r2SCAN predicts that Bi7O5F11 (#5) has a modulus of rigidity of 31 GPa and a modulus of elasticity of 81 GPa.
HSE06 gives AuCs3Ge4 (#59) a calculated minimum direct energy gap of 1.45 eV.
DD-r2SCANH with spin-orbit coupling gives Ba3Ge2P4 (#14) a calculated E_gap of 1.56 eV.
RPBE gives NiFe3As4 (#6) (compare: elements) a GGA-RPBE atomic volume of 14.13 Å³/atom, a RPBE enthalpy of formation ΔHf at 0 K of -0.138 eV per atom and a highest RPBE on-site magnetic moment of 1.45 Bohr magnetons.
r2SCAN predicts that 211 MAX phase AlHf2C has a cell volume per atom of 16.5 Å³/atom.
revTPSS gives Pd2Sc7Te2 (#44) a cell volume per atom of 22.1 Å³/atom.
r2SCAN predicts that AcH2 (#225) has a bulk modulus of 57 GPa.
r2SCAN gives Sn3Cd2O8 (#212) a magnetization M of 0.00 μB/atom.
HSE06 gives Tb2TeS2 (#62) a density of 6.96 g/cm³ and a signed distance to the hull of all other phases (positive above) of 57 meV per atom.
r2SCAN predicts that the (001) surface of La2ZrS5 (Pnma) has an E_surf of 0.55 J m-2.
ensemble Monte Carlo (on r2SCAN's valleys corrected by HSE06) gives ZnGeAsP (I212121) an electron velocity roll-off from the peak field Ep to 2E_p of 4 %, a peak electron drift velocity of 0.784 10⁷ cm/s, a field strength at which the electron drift velocity rises to 90% of its maximum of 14 kV/cm, an electron mobility parallel to the electric field (Monte Carlo) of 1300 cm² V⁻¹ s⁻¹, an average carrier energy for electrons under a 100 kV/cm applied field of 0.232 eV and an electron v_avg from x = 0 to 50 nm under an applied field of 100 kV/cm of 0.89 10⁷ cm/s.
HSE06+D3 predicts that SnBi2Se4 (#166) has a ΔEf of -0.43 eV per atom.
isotropic Eliashberg theory in r2SCAN gives GaGeO2 (R3m) an isotropic Eliashberg Tc of 5.1 K.
r2SCAN predicts that AgRu5Sc6 (#164) has a phonon-limited resistivity at 300 K along the most conductive direction (r2SCAN) of 7.75 μΩ·cm, a resistivity anisotropy ρ_max/ρ_min (r2SCAN) of 1.29, a phonon contribution to the resistivity at 77 K (Ziman formula, r2SCAN meta-GGA) of 1.20 μΩ·cm, a r2SCAN phonon-limited TCR at 300 K of 0.369 % per K, a Drude scattering time τ at 300 K of 21.79 fs and an intraband plasma energy at the r2SCAN level of 5.17 eV.
r2SCAN gives a (001)-oriented surface of PtSc2 (#62) an E_surf of 1.36 J m-2.
r2SCAN+rVV10 predicts that TlZn4P3 (#166) has a calculated E_gap of 0.00 eV.